DFT results

Crystal & Symmetry & System & Functional & N(E) within ~0.4 eV of E$_{F}$ [states/eV per atom] \\
\hline
barium bismuthate & P$\bar{1}$ & Bi-site P (P$_{\mathrm{Bi}}$) (site 2 of 2), 1 in every 6 substituted & GGA-PBEsol & 0.075 \\
Ni3 Ta1 & P6$_{3}$/mmc & Ta-site Nb (Nb$_{\mathrm{Ta}}$), 1 in every 6 substituted & HSE & 0.316 \\
S2 Sn3 Te2 & P$\bar{1}$ & Te-site Se (Se$_{\mathrm{Te}}$), 1 in every 10 substituted & r²SCAN+D3(BJ) & 0.341 \\
C4 Hf3 W1 & C2/m & - & GGA-PBEsol & 0.225 \\